DFT results

| Compound | Symmetry | Method | Mean atomic volume [Å³ per atom] |
|---|---|---|---|
| As4 Cd3 Na2 Sn1 | Cm | r2SCAN+rVV10 | 24.6 |